LDA gives InGa$_{3}$Se$_{4}$ in Pmm2 a theoretical HOMO-LUMO gap of 0.140 eV. MS0 gives pyrite-type FeF$_{2}$ a theoretical HOMO-LUMO gap of 0.000 eV. PBEsol predicts that neutral interstitial As in In$_{5}$GaP$_{4}$As$_{2}$ in P3m1 (supercell of 36 atoms) has a theoretical HOMO-LUMO gap of 0.000 eV. CAM-B3LYP predicts that a neutral O vacancy (5-fold site) in CsSr$_{2}$Nb$_{3}$O$_{10}$ in P4/mmm (supercell of 32 atoms) (remark: doubtful: the run may have ended in a false, metastable or unconverged electronic or spin state) has a theoretical HOMO-LUMO gap of 0.000 eV. PBEsol predicts that Mo substituting for In in AgInTe2 in I-42d (1 in 8) has a theoretical HOMO-LUMO gap of 0.000 eV. HLE16 predicts that a Hg dopant on an In site (site 1 of 4) in In$_{4}$Ga$_{2}$PAs$_{5}$ in P1 (1 out of 12) has a theoretical HOMO-LUMO gap of 0.000 eV. HSE06 gives CaCr$_{2}$O$_{6}$ in C2/m a theoretical HOMO-LUMO gap of 2.292 eV and a maximum site-projected spin moment of 1.126 μ_B. PBEsol predicts that a N dopant on an O site in antiperovskite Rb$_{3}$AuO (1 out of 7) (remark: doubtful: the moment doesn't fit the electron count, so bands are partly filled on this k-mesh) has a theoretical HOMO-LUMO gap of 0.000 eV. PBE0@PBE predicts that a Sn dopant on an As site in Tl$_{3}$AsS$_{3}$ in R3m (+1.6% (0001) epitaxial strain, dopant fraction 1/4) has a theoretical HOMO-LUMO gap of 0.951 eV, a total spin moment per cell of 0.980 μ_B and a maximum site-projected spin moment of 0.139 μ_B. B3PW91 predicts that Pb substituting for In in InAl5Sb6 in P3m1 (1 in 4) has a theoretical HOMO-LUMO gap of 0.000 eV. HSE06 gives Mo substituting for U in KUO3 in Pm-3m (1 in 7) a theoretical HOMO-LUMO gap of 1.593 eV, a total spin moment per cell of 7 μ_B and a maximum site-projected spin moment of 1.072 μ_B. r²SCAN+rVV10 gives a Ge dopant on a Te site (3-fold site) in SnSb$_{2}$Te$_{4}$ in R$\bar{3}$m (1 out of 16) a theoretical HOMO-LUMO gap of 0.000 eV. r²SCAN+rVV10 gives a neutral Cu vacancy in CuHg$_{2}$GaSe$_{4}$ in I$\bar{4}$2m (supercell of 32 atoms) a theoretical HOMO-LUMO gap of 0.000 eV. r2SCAN predicts that a neutral Ge vacancy (next to 1 Si and 3 Sn) in Si$_{2}$GeSn in P3m1 (supercell of 36 atoms) (remark: doubtful: the moment doesn't fit the electron count, so bands are partly filled on this k-mesh) has a theoretical HOMO-LUMO gap of 0.000 eV. PBEsol gives a Pb dopant on a Cr site in MgCr$_{3}$VS$_{8}$ in R3m (1 out of 6) a theoretical HOMO-LUMO gap of 0.088 eV. DD-RSH-CAM gives a neutral Br vacancy (site 3 of 3) in Cs5Nb2S4Br9 in Immm (40-atom cell) a theoretical HOMO-LUMO gap of 3.480 eV, a total spin moment per cell of 1 μ_B and a maximum site-projected spin moment of 0.979 μ_B.